Calculations on Ga<sub>3</sub>ZnY (space group C2) with DFT (r2SCAN) yield an enthalpy of formation of -0.46 eV atom⁻¹.

With DFT (r2SCAN), we obtain for Zn<sub>4</sub>Cu<sub>3</sub> (space group P6<sub>3</sub>/m) an enthalpy of formation of -0.09 eV atom⁻¹.

Calculations on NaAsI<sub>4</sub> (space group C2/c) with r2SCAN+rVV10 yield an enthalpy of formation of -0.58 eV atom⁻¹.

Calculations on C<sub>15</sub>H<sub>12</sub>F<sub>3</sub>N<sub>3</sub> (space group P-1) with r2SCAN+rVV10 yield an enthalpy of formation of -0.21 eV atom⁻¹.

Calculations on PtLa<sub>4</sub>PSe<sub>2</sub> (space group P2/m) with r2SCAN+rVV10 yield an enthalpy of formation of -1.88 eV atom⁻¹.

With r2SCAN+U, we obtain for VPuNaF<sub>6</sub> (space group P-31c) an enthalpy of formation of -3.47 eV atom⁻¹.

Calculations on AgNaCl<sub>2</sub> (space group R-3m) with DFT (r2SCAN) yield an enthalpy of formation of -1.36 eV atom⁻¹.

Calculations on MnLaCsS<sub>3</sub> (space group Cmcm) with r2SCAN+rVV10 yield an enthalpy of formation of -1.83 eV atom⁻¹.